First-principles data

Q: What does r²SCAN give for an O atom (bonded to 2 Ga and 1 Zn; 2.95 Å from the defect) at an O vacancy (charge +2; the missing O was bonded to 3 In and 1 Ga; nearest metals Ga at 2.1 Å, In at 2.4 Å, In at 2.4 Å, In at 2.6 Å and In at 3.1 Å) in a-InGaZnO₄ (low density, 5.53 g/cc) (remark: not checked against measurements; a learned potential made the glass; without the cell's charged background, about 0.2 eV higher per unit of positive charge; with the core hole its sign may differ)?
A: The ΔE_B(O 1s, initial state) with respect to the pristine-film O average is 0.54 eV and the initial-state chemical shift of the O 1s XPS binding energy from the same atom's defect-free value is 0.37 eV.

Q: What does RPBE//r²SCAN+rVV10 give for the reaction BH3(g) → BH2* + H* (dissociative adsorption) at neighbouring atoms of two dimers in one row (bare Si and bare Si) on hydrogen-passivated (2×1) reconstruction of the silicon (001) surface, outside the reaction site (cell cross-section 2.36 nm² parallel to the surface) (remark: not checked against measurements)?
A: The reaction energy from separated reactants to product is -1.95 eV.

Task: estimate the r²SCAN on r²SCAN+rVV10 geometries result for a surface Si atom (bonded to 3 O, and to C of the adsorbate; 1.4 Å below the adsorbate-free surface's top heavy atom) beside reacted MgCp2 (split into C5H5Mg (on O) and C5H5 (on Si)) on dried a-SiO₂ with strained, exposed Si atoms and 1.4 free OH groups per nm² (adsorbate coverage of 0.69 per nm²) (remark: one small patch, and a learned potential made the glass; the surface is metastable, as it has a lower form; other products may be lower).
Answer: net Bader charge of the silicon atom in the ground state 3.12 e and Bader charge of Si with the core hole (hole charge included) 2.96 e

Q: What does transition-state theory on rev-vdW-DF2//r²SCAN+rVV10 give for the reaction O-H* + Ti(OiPr)4 → O-Ti(OiPr)3* + iPrOH (first ligand exchange) on Ge(100) (2×1) dimer surface, one OH and one H per dimer, OH on the same-side atom of successive dimers (cell cross-section 1.28 nm² parallel to the surface) (remark: r2SCAN+rVV10 missed its lab check on barriers; crowded by its periodic images; the products lie above the transition state)?
A: The log10 k (s⁻¹) for barrier crossing from the adsorbed state, 100 °C is 9.6, the log10 k (s⁻¹) for barrier crossing from the adsorbed state, 200 °C is 10.3, the log10 k (s⁻¹) for barrier crossing from the adsorbed state, 300 °C is 10.7 and the log10 k (s⁻¹) for barrier crossing from the adsorbed state, 400 °C is 11.0.

Q: What does r²SCAN+rVV10 give for XeF₂/m-HfO₂(1̄11), hydroxylated (terminal OH: 2.3 nm⁻², bridging OH: 2.3 nm⁻², H₂O: 2.3 nm⁻²) (molecular adsorption, coverage 0.76 nm⁻²) (remark: at best metastable, as a reacted form is lower in r2SCAN+rVV10)?
A: The Bader charge on the adsorbate (net, positive for electron loss) is -0.03 e and the change in vacuum level on adsorption is 0.01 eV.

Q: What does GGA-PBEsol give for the ledge along [1̄21̄0] characteristic of vicinal planes tilted towards (0001) from the (101̄1) face of ruthenium (Ru) in P6₃/mmc, hexagonal (average over 8-fold coordinated Ru atoms (cutoff 3.15 Å) on the unreconstructed (202̄3) vicinal surface, monolayer-high steps, 10.8 Å wide terraces with closely spaced top two planes, edge termination second lowest in PBEsol energy, with 7-fold coordinated Ru as its least coordinated atom)?
A: The atomic shift from the bulk-truncated position perpendicular to the vicinal plane (positive toward the vacuum) is -0.10 Å, the average bond length change relative to bulk is -1.6 % and the centre of the occupied d band (ε_d − E_F) is -2.63 eV.

Task: estimate the r²SCAN result for bcc Mo(100) with a single Al adatom per supercell (lateral cell area of 159 Å²) (remark: not checked against measurements; the bare face reconstructs in this cell).
Answer: fraction of reflected electrons with conserved in-plane wavevector 0.72 and share of reflected electrons that change band 0.42